rock-salt InN by DFT (PBE) -> bulk elastic modulus 162 GPa; vs measured: bulk modulus = 170 GPa (rocksalt)
LiAsO₃ [#167] by DFT-LDA -> bulk elastic modulus 59 GPa
WMoN2 [Pmm2] by PET-OMAD-S (machine-learned potential) -> bulk elastic modulus 342 GPa
ordered InTe₀.₅Se₀.₅ [#160] by DFT-LDA -> bulk elastic modulus 33 GPa
SnPtY [#216] by DFT (PBEsol) -> bulk elastic modulus 104 GPa
BiYLi₂S₄ [#12] by revPBE -> bulk elastic modulus 42 GPa
NbTaCs₂O₆ [#25] by DFT (PBE) -> bulk elastic modulus 65 GPa
K3Na3Cu6As4 [Cm] by PET-OMat-S (machine-learned potential) -> bulk elastic modulus 24 GPa
Cd₃S₂Se [#119] by DFT (PBEsol) -> bulk elastic modulus 58 GPa
Mn2Co5Pt [P4/mmm] by PET-OMat-S (machine-learned potential) -> bulk elastic modulus 157 GPa
Zr₂NTe [#25] by SevenNet-l3i5 (machine-learned potential) -> bulk elastic modulus 126 GPa
Ti₂Hg₃MgSe₈ [#5] by PET-OMAD-S+D3(BJ) (machine-learned potential) -> bulk elastic modulus 35 GPa